| Compound | Case | Theory | Remark | Surface energy (mean of both faces) [J/m2] | Energy relative to the bulk monoclinic (P21/c) phase [meV per cation] | Energy of the crystal that it was cut from relative to the bulk monoclinic (P21/c) phase [meV per cation] | Magnitude of the difference between its faces' vacuum levels [eV] |
|---|---|---|---|---|---|---|---|
| isolated HfO2(110) slab of 5 cation layers cleaved from the bulk polar orthorhombic Pmn21 phase | clean slab, indexed to a 3.4 × 5.1 × 3.8 Å bulk cell | PBEsol on r2SCAN+rVV10 geometries | not checked against measurements | 1.34 | 504.2 | 115.1 | 0.00 |